First-principles data

At the r²SCAN+U level, V4O3F9 (space group P1) shows a VB effective density of states at 300 K of 5.6e+20 cm^-3, a separation of the two highest valence bands in the VBM spin channel of 0.10 eV and a magnitude of the VBM offset between spin channels of 2.48 eV.

According to r2SCAN, GdVO8Se2 (space group P2_1/m) has a VB effective density of states at 300 K of 4.6e+19 cm^-3, a separation of the two highest valence bands in the VBM spin channel of 0.08 eV and a magnitude of the VBM offset between spin channels of 0.01 eV.